Calculated properties

* β-Si3N4 (space group P63/m), Al on Si's site next to Si on N's site, charge +2, C1 symmetry, local vibrational mode: the highest of 3, mostly of atoms other than the defect's Al, in a phonon gap: RPBE at r2SCAN's lattice (remark: its lab check passed, but had no case like this) harmonic wavenumber 807 cm-1
* Os (space group P63/mmc, #194), unsupported (0001) film with a thickness of 1.51 nm, made, 7-atomic-layer film with current flowing along [11-20] at 300 K: PBEsol + non-self-consistent spin-orbit coupling on rescaled r2SCAN geometries (remark: not checked against measurements) ballistic conductance per width (Fermi level shifted by -0.2 eV) 24.5 G₀/nm, ballistic conductance per width (Fermi level shifted by -0.1 eV) 24.6 G₀/nm, ballistic conductance per width (Fermi level shifted by +0.1 eV) 26.8 G₀/nm, ballistic conductance per width (Fermi level shifted by +0.2 eV) 26.4 G₀/nm
* CCHCHC* → CHCHC* + C* on the Si-terminated C49-TiSi2(021) surface (a < c < b): harmonic transition-state theory on r2SCAN+rVV10//rev-vdW-DF2 (remark: the same calculation in rev-vdW-DF2 missed its lab check on barriers) log10 of the forward rate constant in s⁻¹ (200 °C) -2.2, log10 of the forward rate constant in s⁻¹ (300 °C) 0.5, log10 of the forward rate constant in s⁻¹ (400 °C) 2.4, log10 of the backward rate constant in s⁻¹ (300 °C, per site at unit coverages) -3.7
* a-SiO2 (4.1 OH/nm²), reaction [C2H3O2]* + HfCp(NMe2)3 → NMe2* + [C2H3O2]Hf(C5H5)(NMe2)2 (HfCp(NMe2)3 = (cyclopentadienyl)tris(dimethylamido)hafnium) at a full inhibitor layer of acetic acid (bound by AcOH + OH* → C2H3O2* + H2O; 3.4 per nm²), A = 1.45 nm² per cell: rev-vdW-DF2//r2SCAN+rVV10 (remark: not checked against measurements; one patch of a glass that a learned potential made; the slab has a lower form) reaction energy (from the separated reactants to the adsorbed products) -1.17 eV
* CHCCCHCHC* → CHCHCCCH* + C* on Ni/Si-terminated NiSi(111): harmonic transition-state theory on optB88-vdW//rev-vdW-DF2 (remark: the same calculation in rev-vdW-DF2 missed its lab check on barriers) log10 of the forward rate constant in s⁻¹ (200 °C) -0.1, log10 of the forward rate constant in s⁻¹ (300 °C) 2.3, log10 of the forward rate constant in s⁻¹ (400 °C) 3.9
* rutile TiO2 with 1 Al for Ti and 1 F for O in 16 formula units, lowest arrangement found, stress-free, space group Cm, the ideal rutile cell's axes a ≤ b: DFT (LDA) (remark: not checked against measurements; the cell is polar, so this may be a frozen ferroelectric's response; undoped rutile TiO2 comes out much too soft; includes local shifts around the defects) ionic polarization from formal charges 4.1 μC/cm²
* RhAl (space group Pm-3m, #221), (210) surface plane, outer planes as cut: Rh/Al/Rh/Al at depths of 0.0/0.7/1.3/2.0 Å: optB88-vdW//rev-vdW-DF2 (remark: not checked against measurements) surface energy (at mid-range chemical potentials) 2.38 J/m²
* elementary step MoO2Cl* → MoOCl* + O* on β-Mo2N(001) (Mo/N termination): r2SCAN+rVV10//rev-vdW-DF2 (remark: this method puts whole depositions too far uphill) reaction energy (each species adsorbed separately) 0.26 eV
* conversion of surface-bound MoF6 and BH2 into surface-bound MoF5 and BH2F on Mo(321): harmonic transition-state theory on optB88-vdW//rev-vdW-DF2 (remark: the same calculation in rev-vdW-DF2 missed its lab check on barriers; a lower path, on which other bonds change too, may exist; only an estimate, as no saddle converged; a reactant or product has no intact minimum) log10 of the backward rate constant in s⁻¹ (300 °C, per site at unit coverages) -7.6
* wurtzite AlN (space group P63mc), Cl on N's site, charge +2, no free-carrier scattering, 1e20 defects/cm³: r2SCAN + T-matrix and Boltzmann transport (remark: this method missed its lab check on dopants that give free carriers; the defect's scattering is probably a little low) lattice thermal conductivity at 300 K (perpendicular to c) 174 W/(m K), lattice thermal conductivity at 300 K (along c) 163 W/(m K)
* bare W(110), reaction nPrCOOH → C4H7O* + O* + H* (in which further bonds part too; nPrCOOH = butanoic acid), 1.13 nm² cell: RPBE//r2SCAN+rVV10 (remark: r2SCAN+rVV10 missed its lab check on barriers; the adsorbed molecule has a nearly broken bond) activation barrier (from the adsorbed state) 0.52 eV
* MgO, vacancy–Na complex (Vac(Mg)–Na(Mg)), lowest-energy configuration for each charge state: DFT-HSE06 (remark: the supercell may bias an open shell's anisotropy; not checked against measurements) transition level above the valence band top at a hydrostatic volume change of -1.5% (+1/0) 0.314 eV, transition level above the valence band top at a hydrostatic volume change of +1.5% (+1/0) 0.331 eV, transition level above the valence band top at -2% biaxial strain in the (001) plane in the most favourable orientation (+1/0) 0.239 eV, transition level above the valence band top at +2% biaxial strain in the (001) plane in the most favourable orientation (+1/0) 0.286 eV, transition level above the valence band top at -1% strain under uniaxial stress along [110] in the most favourable orientation (+1/0) 0.275 eV, transition level above the valence band top at +1% strain under uniaxial stress along [110] in the most favourable orientation (+1/0) 0.275 eV
* gaseous HfF4(C2H4)⁻, doublet, anion of: (ethylene)tetrafluorohafnium: ωB97X-D3(BJ) shortest Hf-F distance (center to ligand) 1.969 Å, longest Hf-F distance (center to ligand) 1.990 Å, shortest Hf-C distance (center to ligand) 2.429 Å, longest Hf-C distance (center to ligand) 2.436 Å, smallest C2H4-Hf-F angle 85 degrees, largest C2H4-Hf-F angle 124 degrees
* bare (111) face of copper, reaction [C5H7N2]* + Ru(tmm)(CO)3 → [C5H7N2]Ru(tmm)(CO)2* + CO (Ru(tmm)(CO)3 = tricarbonyl(trimethylenemethane)ruthenium) at a full inhibitor layer of 1,3-dimethylimidazol-2-ylidene (bound by IMe → C5H7N2* + ½ H2; 3.4 per nm²), 1.48 nm² supercell, gas pressure 10 Pa: transition-state theory on rev-vdW-DF2//r2SCAN+rVV10 (remark: not checked against measurements; from a constrained structure, not a true saddle; the final products' energy is unknown; with estimated vibrations) log10 of the net rate per site in s⁻¹, ignoring competing reactions (150 °C) -45.8, log10 of the net rate per site in s⁻¹, ignoring competing reactions (250 °C) -37.2, log10 of the net rate per site in s⁻¹, ignoring competing reactions (350 °C) -31.3
* Mo(CO)6 adsorbed at the fluorinated (-111) face of monoclinic HfO2, 18.3 F per square nanometre, undissociated, 0.76 molecules/nm²: ωB97M-V//r2SCAN+rVV10 (remark: not checked against measurements; the surface is metastable, as it has a lower form; a bond of the surface opens) adsorption energy (negative if bound) -0.72 eV
* first transition state in the aqueous cleavage of the Si-N bond of Si(NHSiH3)3-NH2 (a cluster model of silicon nitride) by HF with H3O⁺, 3 further explicit waters, etchant at 1 mol/L, its parts already together, associative path; at this point: Si-F forms and 2 H transfers: ωB97M-V/SMD//B3LYP-D4 Si-N Wiberg bond order (bond to the leaving group) 0.54, intrinsic atomic orbital charge on the central Si 1.75 e, intrinsic atomic orbital charge on the leaving N -0.78 e, Si-F Wiberg bond order (forming bond) 0.11